Computed values

[r2SCAN on r2SCAN+rVV10 geometries] bare (110)-oriented tungsten surface, surface W atom (bonded to 10 W, and to O and C of the adsorbate; level with the adsorbate-free surface's top heavy atom; one of 2 alike) beside reacted tricarbonyl(2,3-dimethylbutadiene)ruthenium (split into C8H10O2Ru (on W) and CO (on W)), surface coverage 0.88 nm⁻² (remark: other products may be lower): Bader atomic charge q(W) in the electronic ground state = 0.35 e, QTAIM charge of W in the presence of the core hole, including the hole's charge = -0.21 e, spread of the W 4f7/2 initial-state shifts across like atoms (highest minus lowest) = 0.12 eV